| Compound | Symmetry | Method | Bulk modulus [GPa] |
|---|---|---|---|
| TiCu3 | Pm-3m | PBEsol | 147 |
| Cu3BiS4 | P-43m | SOGGA | 82 |
| Ni5Sn | C2/m | PET-OMat-S (machine-learned potential) | 177 |
| Sr2Ca2Mg2Sb3As | Cm | MACE-MPA-0 (machine-learned potential) | 35 |
| PdZn3N | Pm-3m | SevenNet-l3i5 (machine-learned potential) | 152 |
| GaAlBP3 | P3m1 | PET-MAD-S 1.6 (machine-learned potential) | 98 |
| Ag3LuBr6 | R3 | SevenNet-l3i5 (machine-learned potential) | 34 |
| Ti3Zn | Pm-3n | HSE06 | 121 |
| HfNi4Cu | F-43m | MACE-MPA-0 (machine-learned potential) | 190 |
| Sc3Pb | P63/mmc | PET-OMat-S (machine-learned potential) | 57 |
| Cu3AsSe4 | P-43m | HSE06 | 64 |
| KLi2Sb | R-3m | PBEsol | 18 |
| MgLuScIn | F-43m | PBEsol | 63 |
| Cs4KRb3Te4 | P-43m | PBEsol | 12 |
| KAgO2 | C2/m | MACE-MPA-0 (machine-learned potential) | 45 |
| Y2ZnIn | Amm2 | PET-MAD-S 1.6 (machine-learned potential) | 59 |
| Mg2SnSiP4 | I-4 | rVV10 | 63 |
| LaRhNiZn | R3m | PET-OMat-S (machine-learned potential) | 63 |
| CsAg3Br4 | Pm-3m | PET-OMAD-S (machine-learned potential) | 28 |
| Y4AlGaSi4 | C2/m | HSE06 | 89 |
| ScBSe3 | R-3c | PBEsol | 64 |
| In2GaAlSb4 | Pm | PBEsol | 47 |
| BiGaO2S | P4mm | PBEsol | 106 |
| Fe6CoNi2Pd3 | C2/m | EAM (force field) | 151 |